{"compound": "hexagonal Fe₃MgMn₃P₄", "space_group": "P6̄m2", "method": "r²SCAN", "real part of the dielectric function at 633 nm": 8.6, "ε2 at 633 nm": 18}
{"compound": "poitevinite (CuSO₄·H₂O)", "method": "r2SCAN+U+rVV10", "O 2p electron count per atom (filled states)": 4.9, "normalized first moment of the occupied O 2p projected density of states about the VBM [eV]": -3.40}
{"compound": "Ba2SrGa2Sn2", "space_group": "Immm", "method": "r²SCAN", "real part of the dielectric function at 633 nm": 9.8, "ε2 at 633 nm": 16}
{"compound": "orthorhombic LaPt₅Si₂", "space_group": "Immm", "method": "r²SCAN", "Fermi-level density of states g(EF) in the presence of SOC [per eV per atom]": 0.43, "binding energy per atom relative to free atoms (SOC included) [eV/atom]": 5.81}
{"compound": "La5CuS8", "space_group": "I-4", "method": "r2SCAN + SOC", "r2SCAN band gap with spin-orbit coupling [eV]": 1.13}
{"compound": "CeEuCr2O6", "space_group": "Imm2", "method": "r2SCAN+U", "average volume per atom [Å³ per atom]": 11.4}
{"compound": "monoclinic BiLiO₇P₂", "space_group": "P2₁", "method": "r²SCAN", "energy spacing of the two uppermost valence bands [eV]": 0.01}
{"compound": "orthorhombic Br₈MnPb₃", "space_group": "C222", "method": "r2SCAN+U+rVV10", "absolute difference between majority- and minority-spin VBM energies [eV]": 0.07, "opposite-spin CBM relative to the overall CBM [eV]": 0.00}